[PBE] HfOs3 in Pm-3m: elastic shear modulus = 114.1 GPa, E = 302 GPa
[r²SCAN] AlTiTaO6 in P42nm: elastic shear modulus = 128 GPa, E = 325 GPa
[PBE] PrCrGe3 in P63/mmc: elastic shear modulus = 60 GPa, E = 148 GPa
[r²SCAN] YRhIn in Pnma: elastic shear modulus = 27 GPa, E = 75 GPa
[r²SCAN+rVV10] CsGa27Ge25Te26 in P1, spin-unpolarized: elastic shear modulus = 11.9 GPa, E = 28.2 GPa
[PBE] MnP-type ZrTe in Pnma: elastic shear modulus = 46 GPa, E = 117 GPa
[r²SCAN] CaLu3Mg2Ga3 in Amm2: elastic shear modulus = 43.5 GPa, E = 105 GPa
[r²SCAN+rVV10] SrMg2N2 in P-3m1: elastic shear modulus = 79 GPa, E = 189 GPa
[r²SCAN] Re2Ir3Cu in Amm2: elastic shear modulus = 148 GPa, E = 389 GPa
[r²SCAN+rVV10] GeAs2-type SiP2: elastic shear modulus = 19 GPa, E = 45 GPa
[PBE] θ-TaN in P-6m2: elastic shear modulus = 240 GPa, E = 582 GPa [measured: TaN (hexagonal): Young's modulus = 590 GPa]
[r²SCAN] BaCu3Au2 in P6/mmm: elastic shear modulus = 28 GPa, E = 76 GPa
[r²SCAN+rVV10] PdGeS in Cc: elastic shear modulus = 45 GPa, E = 115 GPa
[r²SCAN] NaScF4 in P3: elastic shear modulus = 48.1 GPa, E = 123 GPa
[r²SCAN+U] Y2CoPa4O14 in C2/m: elastic shear modulus = 72.9 GPa, E = 195 GPa
[r²SCAN] FeCoSi in Pnma: elastic shear modulus = 88 GPa, E = 231 GPa
[r²SCAN+rVV10] CsCoSnO4 in Pmmn: elastic shear modulus = 35 GPa, E = 92 GPa
[r²SCAN] Cr2GaC MAX phase, spin-unpolarized: elastic shear modulus = 136 GPa, E = 333 GPa
[r²SCAN] LuScPt2 in Fm-3m: elastic shear modulus = 35 GPa, E = 97 GPa
[r²SCAN+U] guyanaite (CrO(OH)) in Pmn21: elastic shear modulus = 115 GPa, E = 286 GPa
[r²SCAN] FeNiGe in Cmcm: elastic shear modulus = 65 GPa, E = 170 GPa
[r²SCAN] scheelite-type EuVO4: elastic shear modulus = 59 GPa
[r²SCAN] V2P in Pnma: elastic shear modulus = 113.9 GPa, E = 291 GPa
[r²SCAN] Lu2O2Te in P-3m1: elastic shear modulus = 68 GPa, E = 169 GPa
[r²SCAN] ThOs2B2 in Fddd: elastic shear modulus = 61 GPa, E = 168 GPa
[PBE] DyReB3 in P21/m: elastic shear modulus = 146 GPa, E = 359 GPa
[PBE] V3B2 in P4/mbm: elastic shear modulus = 201 GPa, E = 479 GPa
[r²SCAN] UMo2B6 in Immm, spin-unpolarized: elastic shear modulus = 183 GPa, E = 446 GPa
[PBE] ScNiAl in Cmcm: elastic shear modulus = 60 GPa, E = 153 GPa
[r²SCAN+U] KMoO3 in Pm-3m: elastic shear modulus = 122 GPa, E = 303 GPa
[r²SCAN] VCr4Al2C3 in R-3m: elastic shear modulus = 114 GPa, E = 274 GPa
[r²SCAN+rVV10] KLi2WO3F3 in P3: elastic shear modulus = 21 GPa, E = 52 GPa